| Crystal | Space group | System | Functional | Remark | Highest Γ-point phonon frequency [1/cm] |
|---|---|---|---|---|---|
| CdSbO2I | P21/m | - | PBEsol | without LO-TO splitting | 538 |
| Fr2NaGaCl5F | I4mm | applied [110]–[001] shear of +3.6% | r2SCAN | without LO-TO splitting | 453 |